Computed values

NaIn2GaF6 (Fm-3m)
functional: r2SCAN
computed bandgap energy: 3.5 eV

Lu3Cu2AgO6 (C2/m)
functional: AM05
remark: doubtful: it includes the strain energy of another functional's geometry
formation energy referenced to the R-3m phases of LuCuO2 and LuAgO2: 12.35 meV atom⁻¹